Simulation summary

Task: estimate the PBEsol+DMFT result for W7Mo (space group P4/mmm, no. 123).
Answer: maximum PM-phase persistent d-shell moment 0.000 μB, largest instantaneous d-electron local moment 1.712 μB and mass enhancement m*/m 1.012

Q: What does PBEsol+DMFT give for Ti2CoS4 (space group C2/m, no. 12)?
A: The maximum PM-phase persistent d-shell moment is 0.906 μB, the largest instantaneous d-electron local moment is 1.584 μB and the mass enhancement m*/m is 2.333.

Q: What does PBEsol+DMFT give for PtCo (space group R-3m, no. 166) (under 9 GPa pressure)?
A: The maximum PM-phase persistent d-shell moment is 1.284 μB, the largest instantaneous d-electron local moment is 1.780 μB and the mass enhancement m*/m is 2.985.

Task: estimate the PBEsol+DMFT result for AuNi (space group Pm-3m, no. 221).
Answer: maximum PM-phase persistent d-shell moment 0.392 μB, largest instantaneous d-electron local moment 1.010 μB and mass enhancement m*/m 2.682

Task: estimate the PBEsol+DMFT result for Fe3B (space group I-42m).
Answer: maximum PM-phase persistent d-shell moment 0.968 μB, largest instantaneous d-electron local moment 1.992 μB and mass enhancement m*/m 2.163

Q: What does PBEsol+DMFT give for NiCo5Fe2 (space group I4/mmm, no. 139) (-3% uniaxial deformation along [001])?
A: The maximum PM-phase persistent d-shell moment is 1.889 μB and the largest instantaneous d-electron local moment is 2.405 μB.

Q: What does PBEsol+DMFT give for MnSc3Mg2S8 (space group R-3m, no. 166) (under 3 GPa pressure)?
A: The maximum PM-phase persistent d-shell moment is 3.762 μB and the largest instantaneous d-electron local moment is 3.909 μB.

Q: What does PBEsol+DMFT give for SnFe2 (space group P-3m1, no. 164)?
A: The maximum PM-phase persistent d-shell moment is 2.086 μB and the largest instantaneous d-electron local moment is 2.441 μB.